First-principles data

We ran HSE06 ΔSCF on r²SCAN+rVV10 geometries on a Ta atom (in a molecule with no bond to the surface; bonded to 5 N) of intact adsorbed Ta(NMe2)5 on OH-terminated amorphous SiO2 (4.1 OH nm⁻²) (coverage 0.69 × 10¹⁴ cm⁻²) (remark: not checked against measurements; one small patch, and a learned potential made the glass; the surface is metastable, as it has a lower form; at best metastable, as a reacted form is lower; less sure for a transition metal in a compound) and found that its core-level Ta 4f7/2 binding-energy shift (relative to Ta bonded to 5 N in gaseous Ta(NMe2)5) is 0.06 eV.
We ran rev-vdW-DF2 on HCOOH(ads) → HCO(ads) + OH(ads) on Br-covered Mo(110), initial Br coverage 5.3 atoms nm⁻² (lateral cell area: 1.12 nm²) (remark: the layer rearranges into a higher form than its reference, and a lower one may exist) and found that its C-O separation at the saddle point for the dissociating bond is 1.87 Å, its TS imaginary mode frequency with a frozen slab (absolute value) is 364 cm-1, its Q_ads^TS (Bader, net) is -1.18 e and its change in forward activation energy on including zero-point energy is -0.07 eV.